Simulation summary

fluorine substituting for oxygen in amorphous indium gallium oxide with In:Ga = 2:1, q = +1, μ3-fluoride, In–F = 2.13, 2.22, 2.33 Å by r²SCAN (remark: a learned potential made the glass) => highest harmonic wavenumber of the defect's atoms, with the host held 420 cm-1, Bader charge of that F -0.80 e
fluorine substituting for oxygen in amorphous indium gallium oxide with In:Ga = 1:2, +1 charge state, F as fluoride coordinated to one Ga (1.86 Å) and two In (2.22, 2.32 Å) by r²SCAN (remark: a learned potential made the glass) => highest harmonic wavenumber of the defect's atoms, with the host held 501 cm-1, Bader charge of that F -0.78 e
a-In-Ga-Zn-O (In:Ga:Zn = 5:1:6) containing an O_i defect, charge -2, as an oxide ion, with O bonded to Zn at 2.06 Å, In at 2.09 Å, In at 2.09 Å, In at 2.17 Å by r²SCAN (remark: a learned potential made the glass) => highest harmonic wavenumber of the defect's atoms, with the host held 587 cm-1, Bader charge of that O -1.29 e
interstitial F in amorphous InGaZnO4 of low density (4.75 g/cm³), charge -1, as a fluoride ion, with F bonded to In at 2.16 Å, In at 2.24 Å by r²SCAN (remark: a learned potential made the glass) => highest harmonic wavenumber of the defect's atoms, with the host held 338 cm-1, Bader charge of that F -0.78 e
a-In-Ga-Zn-O (In:Ga:Zn = 10:1:1) containing an F_i defect, -1 charge state, F as fluoride coordinated to one Zn (2.05 Å) and two In (2.33, 2.35 Å) by r²SCAN (remark: a learned potential made the glass) => highest harmonic wavenumber of the defect's atoms, with the host held 380 cm-1, Bader charge of that F -0.81 e
one added water molecule (whole or as two hydroxyls) in amorphous In-Zn oxide (In:Zn = 1:1), charge 0, as two hydroxyls, with O bonded to Zn at 1.98 Å, Zn at 2.08 Å, In at 2.32 Å, and O bonded to Zn at 2.03 Å, Zn at 2.03 Å, In at 2.24 Å by r²SCAN (remark: a learned potential made the glass) => highest harmonic wavenumber of the defect's atoms, with the host held 3577 cm-1, mean Bader charge of that O -1.27 e
interstitial F in amorphous In-Ga oxide (In:Ga = 3:1), charge -1, as a fluoride ion, with F bonded to In at 2.20 Å, In at 2.24 Å by r²SCAN (remark: a learned potential made the glass) => highest harmonic wavenumber of the defect's atoms, with the host held 340 cm-1, Bader charge of that F -0.80 e
interstitial F in amorphous In-Ga-Zn oxide (In:Ga:Zn = 2:1:1), charge -1, as a fluoride ion, with F bonded to In at 2.15 Å, Zn at 2.19 Å, Ga at 2.28 Å, In at 2.61 Å by r²SCAN (remark: a learned potential made the glass) => highest harmonic wavenumber of the defect's atoms, with the host held 410 cm-1, Bader charge of that F -0.82 e
a-In-Ga-Zn-O (In:Ga:Zn = 4:1:1) containing an F_i defect, charge -1, as a fluoride ion, with F bonded to In at 2.18 Å, In at 2.20 Å, Zn at 2.23 Å by r²SCAN (remark: a learned potential made the glass) => highest harmonic wavenumber of the defect's atoms, with the host held 358 cm-1, Bader charge of that F -0.81 e
fluorine substituting for oxygen in amorphous gallium zinc oxide with Ga:Zn = 1:1, charge -1, as a fluoride ion, with two electrons trapped near it, with F bonded to Ga at 1.85 Å, Zn at 2.20 Å by r²SCAN (remark: a learned potential made the glass) => highest harmonic wavenumber of the defect's atoms, with the host held 449 cm-1, Bader charge of that F -0.80 e
amorphous Ga2O3 with one O atom replaced by F, charge -1, as a fluoride ion, with two electrons trapped near it, with F bonded to Ga at 1.88 Å, Ga at 2.21 Å, Ga at 2.29 Å by r²SCAN (remark: a learned potential made the glass; the ion has left its site, so it's more like an interstitial near a neutral vacancy) => highest harmonic wavenumber of the defect's atoms, with the host held 487 cm-1, Bader charge of that F -0.82 e
substitutional N at the O site in a-InGaZnO with In:Ga:Zn = 3:1:2, charge -1, as a nitride ion, with N bonded to Ga at 1.86 Å, Zn at 1.93 Å, In at 2.07 Å, In at 2.13 Å by r²SCAN (remark: a learned potential made the glass) => highest harmonic wavenumber of the defect's atoms, with the host held 704 cm-1, Bader charge of that N -1.57 e